ScInAl2N4 in R-3m, #166, P = 5 GPa / DFT (r2SCAN) (remark: without LO-TO splitting) / highest-frequency Γ mode without LO–TO splitting: 761 cm^-1
BaCaHgF6 in Imm2, #44 / SevenNet-l3i5 (machine-learned potential) (remark: without LO-TO splitting) / highest-frequency Γ mode without LO–TO splitting: 354 cm^-1
Hg2Zn4S5Se in R3m, #160 / CAM-B3LYP (remark: without LO-TO splitting) / highest-frequency Γ mode without LO–TO splitting: 343 cm^-1
SrAgBi in P63mc / SevenNet-0 (machine-learned potential) (remark: without LO-TO splitting) / highest-frequency Γ mode without LO–TO splitting: 96 cm^-1
Sr2F2ClBr in P4mm, #99 / PET-MAD-S 1.6 (machine-learned potential) (remark: without LO-TO splitting) / highest-frequency Γ mode without LO–TO splitting: 306 cm^-1
ZnIn2HfO6 in R3, #146 / DFT (PBEsol) (remark: without LO-TO splitting) / highest-frequency Γ mode without LO–TO splitting: 654 cm^-1
Sn3S4Se2 in C2/m, #12, -4.5% [010] uniaxial strain, lateral dimensions fixed / HSE06+D3(BJ) (remark: without LO-TO splitting) / highest-frequency Γ mode without LO–TO splitting: 354 cm^-1
tantalum(IV) oxide (TaO2) in P-3m1, #164 / rev-vdW-DF2 (remark: without LO-TO splitting) / highest-frequency Γ mode without LO–TO splitting: 578 cm^-1
Hf2PdAu3 in P4mm, #99 / PET-OMAD-S (machine-learned potential) (remark: without LO-TO splitting) / highest-frequency Γ mode without LO–TO splitting: 158 cm^-1
Ag3Pd in Pm-3m, #221 / DFT (r2SCAN) (remark: without LO-TO splitting) / highest-frequency Γ mode without LO–TO splitting: 178 cm^-1
A15 Ta3Au in Pm-3n, -0.5% uniaxial strain along [001] / DFT (r2SCAN) (remark: without LO-TO splitting) / highest-frequency Γ mode without LO–TO splitting: 225 cm^-1
palmierite-type Ba3Nb2O8 / hybrid DFT (HSE06) (remark: without LO-TO splitting) / highest-frequency Γ mode without LO–TO splitting: 875 cm^-1
C7Si in R3m / DFT (r2SCAN) (remark: without LO-TO splitting) / highest-frequency Γ mode without LO–TO splitting: 1286 cm^-1
Mg2Pb3S3Se2 in R-3m, #166 / DFT (PBEsol) (remark: without LO-TO splitting) / highest-frequency Γ mode without LO–TO splitting: 293 cm^-1
ordered W0.25Mo0.75 in Cmmm, #65 / hybrid DFT (HSE06) (remark: without LO-TO splitting) / highest-frequency Γ mode without LO–TO splitting: 267 cm^-1
Cu5Ge in R32, #155, +2.4% biaxial strain in (0001), no Poisson relaxation / DFT (r2SCAN) (remark: without LO-TO splitting) / highest-frequency Γ mode without LO–TO splitting: 227 cm^-1
Lu3ScSe3O4 in Amm2, on the lattice of Lu3ScS3O4 / DFT (r2SCAN) (remark: without LO-TO splitting) / highest-frequency Γ mode without LO–TO splitting: 578 cm^-1
Ag2CdGeSe3Te in Cm, -0.8% biaxial strain in the (010) plane / vdW-DF2 (remark: without LO-TO splitting) / highest-frequency Γ mode without LO–TO splitting: 216 cm^-1
B2 NiMn in Pm-3m, #221 / MEAM (force field) (remark: without LO-TO splitting) / highest-frequency Γ mode without LO–TO splitting: 311 cm^-1
Cs2MgH4 in I4/mmm, #139, -1.6% uniaxial deformation along [100] / AM05 (remark: without LO-TO splitting) / highest-frequency Γ mode without LO–TO splitting: 985 cm^-1
IrNiCu in P3m1, #156, same cell size and shape as CoNiCu / DFT (r2SCAN) (remark: without LO-TO splitting) / highest-frequency Γ mode without LO–TO splitting: 326 cm^-1
strontium orthoplumbate (Sr2PbO4) in I4/mmm, #139 / MACE-MPA-0 (machine-learned potential) (remark: without LO-TO splitting) / highest-frequency Γ mode without LO–TO splitting: 602 cm^-1
Lu7InO12 in Pm, #6, same cell size and shape as Sc7InO12 / DFT (r2SCAN) (remark: without LO-TO splitting) / highest-frequency Γ mode without LO–TO splitting: 727 cm^-1
ordered Ga0.625In0.375P in P3m1, #156 / DFT (r2SCAN) (remark: without LO-TO splitting) / highest-frequency Γ mode without LO–TO splitting: 385 cm^-1